Calculated properties

Formula & System & Functional & new W-C bond length in the product [angstrom] \\
\hline
low-cristobalite SiO$_2$(101) with 4.9 single silanol groups per square nanometre & reaction O-WF5* + BEt3 → O-WEtF4* + BEt2F (ligand swap with a co-reactant; following O-H* + WF6 → O-WF5* + HF; the grafted W is bonded to one O of the surface), surface cell area 1.63 nm² & r²SCAN+rVV10 & 2.13 \\